Simulation summary

oxygen vacancy (V_O) close to the interface between amorphous SiO2 and amorphous InGaZnO4 (model 2), z = 3.2 Å into a-InGaZnO4 (z = 0 at interface 1), bonding neighbors: 2 Ga, 1 Zn by TASK (remark: one site in one model; the glass itself may hold the carrier; a nearby site is lower; a lower state of another sort isn't counted; not converged with the cell's size; a lower structure may be missing; the same calculation in HSE06 missed its lab check) -> E(+2/0) − EV, with EV of amorphous InGaZnO4 1.52 eV
amorphous In-Ga-Zn oxide (In:Ga:Zn = 1:1:2), O atom (bonded to 1 Ga and 2 Zn; 2.46 Å from the defect) at interstitial H (charge -1; as H on metal; nearest metals Zn at 1.7 Å, Zn at 1.9 Å, In at 2.2 Å, Zn at 2.7 Å and Ga at 3.5 Å) by DFT-r2SCAN (remark: such values missed their lab check; a learned potential made the glass; usually not the lowest form at this charge) -> ¹⁷O quadrupole coupling constant (C_Q) 3.56 MHz, quadrupolar asymmetry 0.08
CHCHCHCHCH* formation from adsorbed cyclopentadienyl on Ir(111) by RPBE//rev-vdW-DF2 -> barrier height from the adsorbed reactant to the transition state 1.21 eV
TiN(111) slab capped by a complete O plane in place of the next N plane, with one O–H bond per three capping O atoms, C atom (in C2H7N, which has no bond to the surface; bonded to 3 H and N; one of 2 alike) of reacted Sn(NMe2)4 (split into C6H20N3Sn (with H2 from the slab, with no bond to the surface) and C2H7N (with H from the slab, with no bond to the surface)), at a coverage of 1.08/nm² by r²SCAN on r²SCAN+rVV10 geometries (remark: an idealized termination; other products may be lower; the hole is probably overscreened in this small cell) -> net Bader charge of the core-ionized carbon atom, core-hole charge included -0.79 e, gain in QTAIM electron population of the adsorbate due to the core hole (exaggerates the charge transfer) 0.32
reaction Ru(dmbd)(CO)3* → Ru(dmbd)(CO)2* + CO* on Ru(10-15), dmbd: 2,3-dimethylbutadiene by RPBE//rev-vdW-DF2 (remark: it probably has a faster way to split) -> barrier height from the adsorbed reactant to the transition state 0.61 eV, saddle-point energy with respect to the gaseous reactant -0.77 eV
HfCp2Cl2 adsorbed on amorphous SiO2 with 4.1 F per nm², undissociated, 0.69 molecules/nm² by r²SCAN+rVV10 (remark: one small patch, and a learned potential made the glass; the surface is metastable, as it has a lower form) -> Q_Bader(adsorbate), net 0.04 e, E_vac(after adsorption) − E_vac(before adsorption) -0.38 eV
the reaction AlH3(N(CH3)3)* → AlH3* + N(CH3)3* on Al-terminated RuAl(100) by harmonic transition-state theory on optB88-vdW//rev-vdW-DF2 (remark: the same calculation in rev-vdW-DF2 missed its lab check on barriers) -> log10 of the forward rate constant in s⁻¹ at 200 °C 6.9, log10 of the forward rate constant in s⁻¹ at 300 °C 8.2, log10 of the forward rate constant in s⁻¹ at 400 °C 9.0, log10 of the backward rate constant in site⁻¹ s⁻¹ at 300 °C and unit coverages 8.3, log₁₀ of the surface reaction probability per collision from the gas phase at 300 °C 0.0
CH3N(CH)CH2CN(CH)CH3 on Al/Co-terminated CoAl(110) by r²SCAN+rVV10//rev-vdW-DF2 (remark: the same calculation in rev-vdW-DF2 missed its lab check; the slab's lower magnetic state isn't used) -> formation energy referenced to gas-phase CH4, NH3 and H2 7.22 eV
the gas-phase dissociation Hf(NMe2)2(OEt) → Hf(NMe2)2 + OEt by B2GP-PLYP-D3(BJ)//ωB97X-D3(BJ) (remark: not checked against measurements; a structure keeps a stray imaginary mode) -> BDE(0 K) 5.00 eV
loss of one F atom from adsorbed SiFI3 to the Ni/Si-terminated NiSi(111) surface, leaving SiI3* and F* by r²SCAN+rVV10//rev-vdW-DF2 (remark: not checked against measurements) -> ΔE of reaction with adsorbates at infinite separation -1.72 eV
amorphous In-Ga-O with In:Ga = 1:5, O atom (bonded to 1 In and 3 Ga; 2.78 Å from the defect) at an O vacancy (charge 0; the missing O was bonded to 1 In and 2 Ga; nearest metals In at 1.5 Å, Ga at 1.8 Å, Ga at 2.5 Å, Ga at 3.4 Å and Ga at 3.7 Å) by DFT-r2SCAN (remark: such values missed their lab check; a learned potential made the glass; the sign means little, as η is near 1) -> ¹⁷O quadrupole coupling constant (C_Q) 3.03 MHz, quadrupolar asymmetry 0.92
single gas-phase pair of neutral Na and Sn atoms, lowest-energy electronic solution found, vs. two non-interacting atoms by scalar-relativistic LDA (remark: not checked against measurements) -> pair interaction energy at an interatomic distance of 0.6 Å 602.2 eV, pair interaction energy at an interatomic distance of 0.7 Å 367.9 eV, pair interaction energy at an interatomic distance of 0.8 Å 236.3 eV, pair interaction energy at an interatomic distance of 0.9 Å 151.2 eV, pair interaction energy at an interatomic distance of 1 Å 95.04 eV, pair interaction energy at an interatomic distance of 1.1 Å 60.28 eV